Calculated properties

hexagonal ordered WS<sub>0.5</sub>Se<sub>1.5</sub> [P-6m2, No. 187]
functional: LAK
remark: doubtful: it includes the strain energy of another functional's geometry
E<sub>f</sub>: -0.54 eV/atom

defect chalcopyrite HgGa2Se4 [I-4]
functional: DFT-PBEsol
cell volume per atom: 25.5 A^3/atom

Pb4S3Se [R-3m], -1.6% uniaxial strain along [0001]
functional: DFT-PBEsol
elastic strain energy: 1.109 meV atom⁻¹
axial stress under uniaxial loading (tensile positive): -0.783 GPa

rhombohedral Sb<sub>8</sub>Te<sub>9</sub> [R-3m, No. 166], uniaxial strain ε = -2% along [11-20]
functional: revPBE+D3(BJ)
elastic strain energy: 1.839 meV atom⁻¹
axial stress under uniaxial loading (tensile positive): -1.049 GPa

HfRe2 [P63/mmc], -0.75% biaxial strain in the (0001) plane
functional: DFT-r2SCAN
cell volume per atom: 17.0 A^3/atom

tetragonal CdKSb [P4/nmm, No. 129]
functional: PET-OMAD-S (machine-learned potential)
Hill shear modulus: 12.80 GPa
Young's modulus (Voigt–Reuss–Hill average): 32.34 GPa
elastic tensor component C<sub>11</sub>: 49.37 GPa
elastic tensor component C<sub>12</sub>: 10.37 GPa
elastic tensor component C<sub>13</sub>: 13.33 GPa
elastic tensor component C<sub>33</sub>: 34.38 GPa

trigonal Al<sub>2</sub>LuYO<sub>6</sub> [P-3m1, No. 164], uniaxial strain ∥ [0001]: +3.6%, transverse dimensions constant
functional: SCAN
conduction-band effective mass: 0.38 m0

cubic TaTiC<sub>2</sub> [Fd-3m, No. 227]
functional: RPBE
remark: doubtful: it includes the strain energy of another functional's geometry
energy relative to the R-3m ordering: 0.057 meV atom⁻¹